Computed values

Co₄CrTi₃GeSi₃ [#6] by DFT (r2SCAN) -> energy of formation -0.61 eV per atom
NiB₈ [#2] by DFT (r2SCAN) -> volume 7.7 Å³ per atom
MgVO2 [P2/c] by DFT (r2SCAN) -> density 4.67 g/cm³, energy above competing phases 20 meV/atom, cohesive energy 5.61 eV/atom
Ni₃CaSe₄ [#187] by DFT (r2SCAN) -> largest atomic moment 1.30 μB, magnetisation 0.00 T, size of the spin polarisation at Fermi level 0.00 %
Sn₂LiNa [#166] by DFT (r2SCAN) -> bulk modulus 21 GPa
RuMn₃Si [#160] by DFT (r2SCAN) -> net moment 0.00 μB per atom
Fe₃MnSm₂Ba₂O₁₁ [#1] by a test of r2SCAN's magnetic order (no splitting calculated) -> mean altermagnetic splitting in HSE06 0.000 eV
RuNaKO₄ [#52] by DFT (r2SCAN) -> volume 14.2 Å³ per atom
Cu5CoSc6O13 [Amm2] by r2SCAN+U -> energy of formation -2.64 eV per atom
V₃CrO₆ [#1], double counting: fixed, bands: r2scan, kelvin: 600 by r2SCAN+DMFT at 600 K with a fixed double counting -> magnetic ions' share of the states at the poorer edge of the gap by DMFT, taken as 0 if there is no gap or a wide band sets it 0.00 %
CrYO₃ [#161] by r2SCAN+U -> shear modulus 87 GPa, Young's modulus 222 GPa
V₂SrO₄Se₂ [#99] by DFT (r2SCAN) -> energy of formation -2.10 eV per atom